First-principles data

Within r2SCAN+rVV10//rev-vdW-DF2, the reaction HF* → F* + H* on Si-terminated tetragonal MoSi2(112) precovered with 14.5 F per nm² (periodic surface cell of 1.24 square nanometres) (remark: the same calculation in rev-vdW-DF2 missed its lab check on clean surfaces' barriers; the surface itself rearranges; an adsorbed state may be short-lived; the layer has a lower arrangement that the search missed; the layer rearranges into a higher form than its reference, and a lower one may exist; may include a further rebuilding of the surface) is found to have an E<sub>TS</sub> − E<sub>IS</sub>, with the adsorbed reactant as initial state of 0.90 eV.

Within rev-vdW-DF2, the reaction NH2* → NH* + H* on Mo(321) (remark: this method missed its lab check) is found to have an E<sub>TS</sub> − E<sub>IS</sub>, with the adsorbed reactant as initial state of 1.03 eV.